First-principles data

crystal	space group	case	functional	result
Ga3AsP2O12	C2	(001) biaxial strain, ε = +1.6%	r²SCAN	mean electron effective mass 0.58 electron masses
Zn2Sn3O8	C2/m	-	PBEsol	volume 12.4 Å³ per atom